formula  symmetry  method  remark  hole mass (harmonic mean over directions) [m_e]
VSbO5  #15  rSCAN  doubtful  3.786
CrTiSi3C5  #156  r²SCAN  doubtful  0.523
ordered CsK1.5Na0.5H2Br  #38  r²SCAN  doubtful  2.476
InAl4P3As2  I-4m2  r²SCAN+SOC  -  0.337